[HSE06 on r²SCAN geometries] a-InGaZnO4, O atom (bonded to 2 In and 1 Ga at 1.90 to 2.17 Å), melt-quench model no. 1, without defects (remark: such values missed their lab check; a learned potential made the glass): ¹⁷O quadrupole coupling constant (C_Q) = 5.34 MHz
[DFT-r2SCAN] wurtzite Ga0.75Sc0.25N with O on 6.25% of the anion sites and compensating vacancies on 2.08% of the cation sites, stress-free, one quasi-random Ga35Sc12N45O3 cell (remark: not checked against measurements): open-circuit longitudinal sound velocity along the c axis = 7.18 km s⁻¹
[DFT-HSE06] diamond cubic Si (Fd-3m), Sn on Si's site next to interstitial N, in its lowest form at each charge: E_f(strained) − E_f(unstrained) for q = -1 at E_F = E_VBM, hydrostatic ΔV/V_0 = -1.5% = 123 meV, E_f(strained) − E_f(unstrained) for q = -1 at E_F = E_VBM, hydrostatic ΔV/V_0 = +1.5% = -122 meV, E_f(ε) − E_f(0) for charge state q = -1 with E_F at the VBM, biaxial strain ε = -2% in the (001) plane, most favorable orientation = -289 meV, E_form(ε = -1%) − E_form(ε = 0), uniaxial σ ∥ [110], q = -1, E_F = E_V, lowest-energy orientation = -180 meV, E_form(ε = +1%) − E_form(ε = 0), uniaxial σ ∥ [110], q = -1, E_F = E_V, lowest-energy orientation = -161 meV
[LAK on r²SCAN geometries] amorphous In-Ga-Zn oxide (In:Ga:Zn = 1:1:2), O atom (bonded to 1 In, 1 Ga and 2 Zn at 1.91 to 2.15 Å) (the lower in coupling of 2 such), defect-free, quenched sample 4 (remark: such values missed their lab check; a learned potential made the glass): ¹⁷O quadrupole coupling constant (C_Q) = -2.88 MHz
[CCSD(T)//PBE0-D3(BJ)] gas-phase reaction Zr(tBu)(OMe)3 → ZrH(OMe)3 + Me2C=CH2 (remark: not checked against measurements): Δ‡H at 298 K (one step) = 140.7 kJ mol⁻¹
[r²SCAN+rVV10] amorphous SiO2 with 4.1 Si-CH3 per nm², surface O atom (bonded to 2 Si, and to Hf of the adsorbate; 1.4 Å below the adsorbate-free surface's top heavy atom; one of 2 alike) beside intact adsorbed HfF4, coverage 0.69 per nm² (remark: one small patch, and a learned potential made the glass): d(O–Si) = 1.64 Å, O(surface)-Hf(adsorbate) bond distance = 2.40 Å
[r²SCAN+rVV10 with HSE06 band edges] molybdenite (MoS2) (P6_3/mmc), substitutional nitrogen impurity at the sulfur site (NS) (remark: this method missed its lab check): most positive stable charge state = 0.00 e, lowest thermodynamically stable charge state = -1 e
[ωB97M-V//r²SCAN+rVV10] C2H4 adsorbed on the amorphous HfO2 surface carrying 6.7 OH per square nanometre, 0.84 intact molecules per nm² (remark: not checked against measurements; one small patch, and a learned potential made the glass): adsorption energy (negative if bound) = -0.55 eV